DFT results

We ran r²SCAN on a single indium impurity atom in AlHf₄N₃ (space group P6₃/mmc, no. 194) and found that its ΔH_sol(In) is -0.31 eV, its In dissolution enthalpy under solute-saturated conditions is -0.03 eV and its In impurity relaxation volume Ω_rel is 3.9 Å^3.
When the (100) surface of TmSb15Br48 (space group Cm) is calculated with r2SCAN+rVV10, the surface formation energy is 0.16 J/m2.
We ran r²SCAN on Sr₇Cu₁₆TiO₂₄ (space group Cm, no. 8) and found that its cell volume per atom is 12.9 Å^3/atom.
When ZnMn4S8 (space group R-3m) is calculated with r²SCAN, the computed E_gap is 0.00 eV.
We ran r²SCAN on Zr₆PdZn (space group I4/mmm, no. 139) and found that its theoretical density is 7.14 g/cm³, its signed distance to the hull of all other phases (positive above) is 31 meV atom⁻¹, its atomisation energy per atom is 5.20 eV atom⁻¹ and its electronic DOS g(EF) is 0.59 per eV per atom.
We ran the study of adsorption in HSE06+D4 (starting from r2SCAN's structures) on a (001)-oriented surface of CsRh₂As₂ (space group I4/mmm, no. 139) and found that its energy of adsorption of hydrogen from D4-corrected HSE06 is 0.68 eV, its E_ads of CO (HSE06+D4) is -0.43 eV and its E_ads(H) − E_ads(CO) (HSE06+D4) is 1.11 eV.
When Ir5Be6Ga (space group Immm) is calculated with r²SCAN, the degree of elongation of the equilibrium particle shape is 1.05, the flatness of the minimum-surface-energy crystal shape is 1.06, the proportion of the equilibrium particle surface occupied by the dominant facet type is 26 %, the weighted surface energy of the Wulff shape is 2.428 J/m2, the formation energy at a particle size of 5 nm is -0.404 eV atom⁻¹ and the equilibrium morphology sphericity is 0.95.
When interstitial H (Hᵢ) in WZnAl₂ (space group I4/mmm, no. 139) is calculated with r²SCAN, the single-atom hydrogen binding energy in the host is -0.76 eV, the ΔV on adding one H atom is 2.8 Å^3 and the Δμ_tot of the cell upon incorporation of a single H atom is 0.00 Bohr magnetons.